Task: estimate the rev-vdW-DF2 result for Ru(dmpd)2 adsorbed on Ru(10-15) precovered with 5.9 O per nm² (1.69 nm² cell, dmpd: 2,4-dimethylpentadienyl) (remark: the layer rearranges into a higher form than its reference, and a lower one may exist; the search may have missed a lower arrangement of the layer).
Answer: shortest bond between an Ru atom of the adsorbate and an Ru atom of the surface 2.65 Å, shortest H–Ru bond length between adsorbate and surface 1.96 Å, shortest C–Ru bond length between adsorbate and surface 2.15 Å, longest Ru-C bond length in the adsorbate 2.33 Å and d_max(C-C) within the adsorbate 1.52 Å